Calculated properties

A (10$\bar{1}$0) slab of Na$_2$LiF$_3$ [P$\bar{3}$m1] (11.0 Å film) was studied in DFT-PBE, where its E$_{vac}$ − E$_{VBM}$ equals 6.67 eV.